DFT results

SnGe6Si in Cm, +3% biaxial strain in the (001) plane; PET-OMAD-S (machine-learned potential); E_strain: 14.43 meV atom⁻¹; avg. in-plane stress (+ = tension): 3.087 GPa
SrMg3 in P6_3/mmc, biaxially strained by +2.25% in the (0001) plane; PBEsol (remark: doubtful); E_strain: 3.961 meV atom⁻¹
hexagonal sodium antimonide in P6_3/mmc, biaxially strained by +0.8% in the (0001) plane; PBEsol; E_strain: 0.636 meV atom⁻¹; avg. in-plane stress (+ = tension): 0.460 GPa
Zr3TiZn8 in R3m, +0.75% uniaxial strain along [0001]; CHGNet 0.3.0 (machine-learned potential); E_strain: 0.167 meV atom⁻¹; uniaxial stress (tension positive): 0.416 GPa